DFT results

[ωB97X-D3(BJ)] gaseous ScCl3(OH2)⁻, doublet, anion of: aquatrichloroscandium: ∠(Cl–Sc–O)_max = 146 °
[ωB97X-D3(BJ)] gaseous ScCl3(OH2)⁺, doublet, cation of: aquatrichloroscandium: ∠(Cl–Sc–O)_max = 115 °